At the HSE06+D3(BJ) level, Zr$_{2}$TaSe$_{5}$Te (space group Cm, no. 8) shows a density of states within about 0.4 eV of the Fermi level of 0.289 states/eV per atom.
According to HSE06+D3(BJ), a S$_{Se}$ center (site 3 of 3) in SbSe (space group P-3m1, no. 164) (substituted fraction x = 1/24) (remark: doubtful: it includes the strain energy of another functional's geometry) has a substitution energy of -0.08 eV.
At the B1WC level, CaGe$_{2}$O$_{5}$ (space group Pbam, no. 55) shows a calculated widest gap near the Fermi level of 4.634 eV and a calculated gap between filled and empty levels of 4.634 eV.
At the MACE-MPA-0 (machine-learned potential) level, a Ta$_{Ge}$ center in Sc$_{5}$Ge$_{3}$ (space group P6$_{3}$/mcm, no. 193) (substituted fraction x = 1/12) shows a substitution energy of 3.81 eV.
According to EAM (force field), MoPt$_{2}$Ag (space group P4/mmm, no. 123) has a volume of 15.7 Å³/atom.
At the HSE06 level, a neutral Ti vacancy (site 1 of 2) in Ti5TaIr2 (space group P-4m2) (32-atom cell) shows a density of states within about 0.4 eV of the Fermi level of 0.819 states/eV per atom.
According to PBEsol, Au4AgIn3Bi2 (space group P3m1) has a lattice constant a of 4.469 Å and a lattice constant c of 13.68 Å.
At the HSEsol level, the (10-10) facet of Y$_{3}$PtIn$_{5}$ (space group P-62m, no. 189) (t$_{film}$ = 19.2 Å) shows a work function of 3.78 eV.
At the SCAN+rVV10 level, a Pd$_{V}$ center in VIr$_{3}$ (space group Pm-3m, no. 221) (substituted fraction x = 1/8) shows a density of states within about 0.4 eV of the Fermi level of 0.676 states/eV per atom.
According to vdW-DF-cx, As substituting for N (next to 3 Mo and 3 V) in V3Mo5N8 (space group P-3m1) (1 in 16) (remark: doubtful: it includes the strain energy of another functional's geometry) has a substitution energy of 4.26 eV.
At the PBEsol level, Ca$_{4}$Ag$_{2}$InGa (space group R-3m, no. 166) shows a volume of 24.8 Å³/atom.
According to LAK, a H$_{i}^{0}$ center in ScTi$_{2}$Al$_{4}$ (space group I4/mmm, no. 139) (supercell size: 28 atoms, reference: pure elements) (remark: doubtful: it includes the strain energy of another functional's geometry) has a formation energy of -0.39 eV.
At the HSE06 level, a neutral Te-on-Zr antisite in a sheet of ZrTeS4 (36-atom cell) shows an ionization energy of 6.51 eV.
At the PBEsol level, a He$_{i}^{0}$ center in In$_{6}$GaAlN$_{8}$ (space group P3m1, no. 156) (supercell size: 32 atoms, reference: pure elements) shows a formation energy of 1.12 eV.
At the optB88-vdW level, the (100) facet of LaRh$_{2}$P$_{2}$ (space group I4/mmm, no. 139) (t$_{film}$ = 6.2 Å) shows a work function of 3.95 eV.
At the r2SCAN level, a Gd$_{Ta}$ center in Ba$_{2}$BiTaO$_{6}$ (space group R-3, no. 148) (substituted fraction x = 1/4) (remark: doubtful) shows a net spin moment of the cell of 5 μB.
At the HLE16 level, the (001) facet of RaAg$_{2}$SiSe$_{4}$ (space group I222, no. 23) (t$_{film}$ = 4.2 Å) shows an electron affinity of 3.68 eV.
According to PBEsol, Cs$_{4}$KCuBi$_{2}$ (space group R-3m, no. 166) (remark: doubtful: the gap is so narrow that the bands may be inverted) has a hole mass (harmonic mean over directions) of 0.891 m_e.
According to r2SCAN, LuScCu$_{2}$O$_{2}$Se$_{2}$ (space group P4mm, no. 99) has a calculated band gap of 1.52 eV.
According to HSE06, a film with its surfaces parallel to the (10-10) planes of Ti$_{2}$NiAl$_{3}$ (film thickness ~9 Å, plane indexed on the ordered lattice, Pt replacing the outermost Al atoms) (remark: doubtful) has a work function of 4.07 eV.
According to PBEsol, a V$_{Cr}^{0}$ center in CrHfCN (space group Cm, no. 8) (32-atom host supercell) (remark: doubtful: the moment doesn't fit the electron count, so bands are partly filled on this k-mesh) has a calculated gap between filled and empty levels of 0.000 eV.
At the r2SCAN+SOC level, Sc$_{8}$Sn$_{2}$Se$_{3}$S$_{3}$ (space group C2/m, no. 12) (remark: doubtful: it includes the strain energy of another functional's geometry) shows an energy of mixing from Sc4SnSe3 and Sc4SnS3 in the Cmmm structure of 13.37 meV/atom.
According to HSE06, GaAlPSb (space group P2/m, no. 10) has a calculated widest gap near the Fermi level of 0.225 eV and a calculated gap between filled and empty levels of 0.225 eV.
At the HLE17 level, Mg2Cd4SSe5 (space group P1) shows a mean electron effective mass of 0.21 m_e.